Calculated properties

Q: What does r²SCAN+rVV10 give for UI3Cl (C2/m)?
A: The magnetic moment per atom is 0.40 μB/atom.

Q: What does r²SCAN+rVV10 give for NpRb₂S₆U₂ (#12)?
A: The magnetic moment per atom is 0.82 μB/atom.

Q: What does r2SCAN give for K2AgF5 (C2/c)?
A: The magnetic moment per atom is 0.00 μB/atom.

Task: estimate the r2SCAN result for BiSn₂Ti₈ (#12).
Answer: magnetic moment per atom 0.00 μB/atom

Task: estimate the r²SCAN+U result for CaCuTeO5 (C2/c).
Answer: magnetic moment per atom 0.00 μB/atom

Q: What does r²SCAN+U give for Fr₂KO₁₄Si₄U₂ (#65)?
A: The magnetic moment per atom is 0.00 μB/atom.

Task: estimate the r2SCAN result for N₂PU₂ (#164).
Answer: magnetic moment per atom 0.60 μB/atom

Task: estimate the r2SCAN result for EuO₄SrTi (#107).
Answer: magnetic moment per atom 0.00 μB/atom

Q: What does r²SCAN+rVV10 give for IrBr2F2 (Cmmm)?
A: The magnetic moment per atom is 0.00 μB/atom.

Q: What does r2SCAN give for AlCrRh₆ (#123)?
A: The magnetic moment per atom is 0.00 μB/atom.

Q: What does r2SCAN give for NbTcO4 (I41md)?
A: The magnetic moment per atom is 0.00 μB/atom.

Q: What does r2SCAN give for CeGa₂Ni (#65)?
A: The magnetic moment per atom is 0.00 μB/atom.

Q: What does r²SCAN+U give for Li₉O₁₆Si₂V₅ (#2)?
A: The magnetic moment per atom is 0.00 μB/atom.

Task: estimate the r²SCAN+U result for CuMgO₄Rh (#74).
Answer: magnetic moment per atom 0.00 μB/atom

Task: estimate the r2SCAN result for O₃RhSr (#140).
Answer: magnetic moment per atom 0.20 μB/atom

Q: What does r²SCAN+rVV10 give for ordered ScI₀.₅Br₁.₅ (#12)?
A: The magnetic moment per atom is 0.00 μB/atom.

Q: What does r2SCAN give for Fe₂Hf₂Zr₃ (#12)?
A: The magnetic moment per atom is 0.00 μB/atom.

Q: What does r2SCAN give for Au₂Te₂Y₇ (#44)?
A: The magnetic moment per atom is 0.15 μB/atom.

Task: estimate the r2SCAN result for GaSc₅Si₂ (#140).
Answer: magnetic moment per atom 0.04 μB/atom

Q: What does r²SCAN+rVV10 give for AuBa₆Br₂I₃ (#12)?
A: The magnetic moment per atom is 0.00 μB/atom.

Q: What does r²SCAN+rVV10 give for GdPS₃Se (#2)?
A: The magnetic moment per atom is 0.00 μB/atom.

Q: What does r2SCAN give for NpS₃Th (#62)?
A: The magnetic moment per atom is 0.00 μB/atom.

Task: estimate the r2SCAN result for Cu₄La₁₁Zn₉ (#65).
Answer: magnetic moment per atom 0.00 μB/atom

Task: estimate the r2SCAN result for Fe5Cu (Cmmm).
Answer: magnetic moment per atom 2.24 μB/atom